1. ZnS (zinc sulfide) (space group #194): r2SCAN meta-GGA magnetic moment 0.00 μ_B/atom
2. KAcS2 (space group #166): r2SCAN meta-GGA magnetic moment 0.00 μ_B/atom
3. Tc3Co (space group #166): r2SCAN meta-GGA (remark: the magnetic order is undecided) magnetic moment 0.15 μ_B/atom
4. ordered W0.5Mo0.5Te0.5Se1.5 (space group #8): HSE06 hybrid DFT magnetic moment 0.00 μ_B/atom
5. Al2GeC (space group #194): r2SCAN meta-GGA magnetic moment 0.00 μ_B/atom
6. Mg14GeTe16 (space group #35): r2SCAN+rVV10 magnetic moment 0.00 μ_B/atom
7. Cs4ZnSe3 (space group #11): r2SCAN meta-GGA magnetic moment 0.00 μ_B/atom
8. Ag6Al5Si6BO24 (space group #3): HSE06 hybrid DFT magnetic moment 0.00 μ_B/atom
9. TaIrSn (space group #131): r2SCAN meta-GGA magnetic moment 0.00 μ_B/atom
10. Ru3Ga2Sb5 (space group #217): r2SCAN+rVV10 magnetic moment 0.00 μ_B/atom
11. In16SnSe7S16 (space group #35): HSEsol magnetic moment 0.00 μ_B/atom
12. ordered Cs0.5Na0.5Se (space group #194): r2SCAN+rVV10 magnetic moment 0.00 μ_B/atom
13. LiAgF6 (space group #148): r2SCAN+rVV10 magnetic moment 0.00 μ_B/atom
14. KCuAu6 (space group #12): r2SCAN meta-GGA magnetic moment 0.00 μ_B/atom
15. V2AsSe (space group #11): DFT (PBEsol) magnetic moment 0.00 μ_B/atom
16. Li5TaO5 (space group #12): r2SCAN meta-GGA magnetic moment 0.00 μ_B/atom
17. ordered Hf0.25Zr0.75O2 (space group #111): r2SCAN meta-GGA magnetic moment 0.00 μ_B/atom
18. Ba3FeW2O12 (space group #15): r2SCAN meta-GGA magnetic moment 0.00 μ_B/atom
19. Ca8Pa7TeF48 (space group #107): r2SCAN meta-GGA (remark: the magnetic order is undecided) magnetic moment 0.11 μ_B/atom
20. Ti4MnCu3Cd2 (space group #99): r2SCAN meta-GGA magnetic moment 0.00 μ_B/atom
21. YIn15N16 (space group I-43m): r2SCAN+rVV10 magnetic moment 0.00 μ_B/atom
22. Pd6B (space group #148): r2SCAN meta-GGA magnetic moment 0.00 μ_B/atom
23. NaZn3GaS5 (space group P213): r2SCAN+rVV10 magnetic moment 0.00 μ_B/atom
24. Cr5Te6 (space group #148): r2SCAN meta-GGA magnetic moment 1.64 μ_B/atom
25. Mg8TiHg7 (space group P4/mmm): r2SCAN meta-GGA magnetic moment 0.00 μ_B/atom
26. CeCoSi (space group #62): r2SCAN meta-GGA (remark: the magnetic order is undecided) magnetic moment 0.27 μ_B/atom
27. Ba2BiNbO6 (space group #36): r2SCAN meta-GGA magnetic moment 0.00 μ_B/atom
28. FeNi15Cu4 (space group #11): r2SCAN meta-GGA (remark: the magnetic order is undecided) magnetic moment 0.67 μ_B/atom
29. BaBi2Ru8O24 (space group Cm): r2SCAN+rVV10 magnetic moment 0.00 μ_B/atom
30. PtTiS4 (space group P3m1): r2SCAN+rVV10 magnetic moment 0.00 μ_B/atom
31. Mg3MoO6 (space group R3): HSE06 hybrid DFT magnetic moment 0.00 μ_B/atom
32. Hf24Si7PoO64 (space group #5): r2SCAN meta-GGA magnetic moment 0.00 μ_B/atom